Simulation summary

| Compound | Method | Remark | Zero-point energy change on adsorption (ΔZPE) [eV] | q_Bader(ads) [e] | ΔΦ_ads at an area of 1.21 nm² per adsorbate [eV] | Wavenumber of the stiffest harmonic adsorbate mode [cm⁻¹] |
|---|---|---|---|---|---|---|
| Co(CO)3(NO) adsorbed on Co/Si-terminated CoSi2(110) | rev-vdW-DF2 | a bond is so stretched that an adsorbate may be little more than its pieces; a ligand is bound by another atom than usual | -0.03 | -1.84 | 0.66 | 2026 |